Sn2Sb2Te2Se3 (Cm)
functional: LAK
remark: doubtful: it includes the strain energy of another functional's geometry
formation energy: -0.13 eV/atom